DFT results

formula & method & remark & bond dissociation energy (BDE) at 0 K [eV] \\
\hline
dissociation of IrCl(NH2) into Ir(NH2) and Cl in the gas phase & ωB97M-V//ωB97X-D3(BJ) & not checked against measurements; a ground state's spin is unsure & 3.86 \\
dissociation of RuBr2(CO)4 into RuBr(CO)4 and Br in the gas phase & r2SCAN-D4//ωB97X-D3(BJ) & not checked against measurements & 2.62 \\